Formula & System & Method & Remark & Result \\
\hline
Ru(CH3CH) on the (0001) surface of ruthenium & - & rev-vdW-DF2 & this method missed its lab check & formation energy relative to Ru(s), CH4(g) and H2(g) 2.44 eV \\
CH2OH on Cp-precovered Mo(110) (2.3 Cp/nm²) & supercell area of 1.75 nm² & RPBE//rev-vdW-DF2 & the same calculation in rev-vdW-DF2 missed its lab check on clean surfaces & formation energy w.r.t. CH4(g) + H2O(g) + H2(g) 1.79 eV \\
Cl on O's site in amorphous InGaZnO4 & at an O site originally bonded to Ga at 1.93 Å, Zn at 1.95 Å, Ga at 1.97 Å, Fermi level at the conduction band minimum, against ½Cl2 and ½O2 & HSE06 (relaxed in HSE06) & a learned potential made the glass; not checked against measurements; one site in one model & E_form, charge state +1 0.91 eV \\